Simulation summary

| formula | symmetry | case | functional | remark | result |
|---|---|---|---|---|---|
| Ba₃TiS₅ | I4/mcm | P at the S position (PS), 16l site at (0.15, 0.65, 0.35) | r2SCAN+rVV10 with HSE06 band edges | - | number of unpaired electrons (q = +2) 1; number of unpaired electrons (q = +1) 0.00; number of unpaired electrons (q = -1) 0.00 |
| CaLu₂O₄ | Pnma | Cl at the O position (ClO), multiplicity 4, Wyckoff letter c, fractional position 0.08, 0.25, 0.58 | r2SCAN with HSE06 band edges | further charges may be stable | number of unpaired electrons (q = +1) 0.00; number of unpaired electrons (q = 0) 1 |
| Ba4AgAuO6 | Cmcm | K on Ba's site, site 8e at 0.35 0 0 | r2SCAN with HSE06 band edges | further charges may be stable | number of unpaired electrons (q = 0) 1; number of unpaired electrons (q = -1) 0.00 |
| BiSc(BO₃)₂ | R3̄ | Pb at the Bi position (PbBi) | r2SCAN with HSE06 band edges | - | number of unpaired electrons (q = +1) 0.00; number of unpaired electrons (q = 0) 1; number of unpaired electrons (q = -1) 0.00 |
| TlCuThSe₃ | Cmcm | vacancy on the Th sublattice (VTh) | r2SCAN+rVV10 with HSE06 band edges | further charges may be stable | number of unpaired electrons (q = +2) 0.00; number of unpaired electrons (q = 0) 0.00; number of unpaired electrons (q = -1) 3; number of unpaired electrons (q = -2) 2; number of unpaired electrons (q = -3) 1; number of unpaired electrons (q = -4) 0.00 |
| Ca₄SiN₄ | P2₁/c | Cr at the Ca position (CrCa), Wyck. 4e, frac. coords [0.05, 0.08, 0.38] | r2SCAN with HSE06 band edges | further charges may be stable | number of unpaired electrons (q = +4) 0.00; number of unpaired electrons (q = +3) 1; number of unpaired electrons (q = +2) 2; number of unpaired electrons (q = +1) 3; number of unpaired electrons (q = 0) 4 |
| YScSe₃ | C2/m | vacancy on the Sc sublattice (VSc), Wyckoff 2d, x = 0, y = 0.5, z = 0.5 | r2SCAN+rVV10 with HSE06 band edges | further charges may be stable | number of unpaired electrons (q = +1) 0.00; number of unpaired electrons (q = -2) 1; number of unpaired electrons (q = -3) 0.00 |
| 2H-CuScO2 | P63/mmc | interstitial O | r2SCAN with HSE06 band edges | - | number of unpaired electrons (q = +1) 1; number of unpaired electrons (q = 0) 2; number of unpaired electrons (q = -1) 1; number of unpaired electrons (q = -2) 0.00 |
| defect chalcopyrite CdAl₂Te₄ | I4̄ | antisite Cd on the Al sublattice (CdAl), multiplicity 2, Wyckoff letter c, fractional position 0, 0.5, 0.25 | r2SCAN+rVV10 with HSE06 band edges | further charges may be stable | number of unpaired electrons (q = 0) 1; number of unpaired electrons (q = -1) 0.00 |
| ZnAs₂ | P4₃2₁2 | vacancy on the Zn sublattice (VZn) | r2SCAN with HSE06 band edges | further charges may be stable | number of unpaired electrons (q = -1) 1; number of unpaired electrons (q = -2) 0.00 |
| AgMg₂GaS₄ | I4̄2m | antisite Mg on the Ag sublattice (MgAg) | r2SCAN with HSE06 band edges | further charges may be stable | number of unpaired electrons (q = +1) 0.00; number of unpaired electrons (q = 0) 1 |
| InN | F-43m | In vacancy | r2SCAN with HSE06 band edges | further charges may be stable | number of unpaired electrons (q = +2) 1 |
| Ag2GaAlSe4 | I-4 | Mg on Al's site | r2SCAN+rVV10 with HSE06 band edges | further charges may be stable | number of unpaired electrons (q = 0) 1; number of unpaired electrons (q = -1) 0.00 |
| zircon-type ZrSiO₄ | - | Zr self-interstitial (Zrᵢ) | r2SCAN with HSE06 band edges | - | number of unpaired electrons (q = -2) 0.00 |
| monoclinic HfO2 | P21/c | interstitial C | r2SCAN with HSE06 band edges | further charges may be stable | number of unpaired electrons (q = +4) 0.00; number of unpaired electrons (q = +2) 0.00; number of unpaired electrons (q = +1) 1; number of unpaired electrons (q = 0) 0.00 |
| AgAuO₂ | P2₁/c | vacancy on the O sublattice (VO) | r2SCAN with HSE06 band edges | - | number of unpaired electrons (q = 0) 0.00; number of unpaired electrons (q = -1) 1; number of unpaired electrons (q = -2) 0.00 |